Calculated properties

With r2SCAN meta-GGA, we obtain for the (10-10) surface of Mo₃Co₃Al₂ (R32, #155) (10.0 Å thick film) a DOS near EF (about ±0.2 eV) of 0.921 states/eV per atom.

With HSE06 hybrid DFT, we obtain for the (11-20) surface of Mg₄Pd₂GaAl (P-6m2, #187) (4.4 Å thick film) (remark: doubtful) a DOS near EF (about ±0.2 eV) of 0.623 states/eV per atom.